Calculated properties

fluorinated monoclinic HfO2(001), with 7.6 bridging F per nm², C atom (bonded to 2 O) of intact adsorbed CO2, coverage 0.95 per nm² | r2SCAN+rVV10 (remark: one of several forms of this termination; the surface is metastable, as it has a lower form) | shortest C–O bond: 1.15 Å | longest C–O bond: 1.17 Å | vertical position with respect to the top non-H surface atom prior to adsorption: 1.7 Å